DFT results

A surface Ir atom (bonded to 9 Ir, and to Cl of the adsorbate; level with the adsorbate-free surface's top heavy atom; one of 4 alike) beside reacted MoOCl4 (split into Cl3MoO (on Ir) and Cl (on Ir)) on adsorbate-free Ir(111) (coverage 0.98 × 10¹⁴ cm⁻²) was studied in r2SCAN+rVV10 (remark: other products may be lower), where its smallest bond length d(Ir–Ir) equals 2.64 angstrom, its maximum Ir–Ir bond length equals 2.78 angstrom and its bond length between surface Ir and adsorbate Cl equals 2.50 angstrom.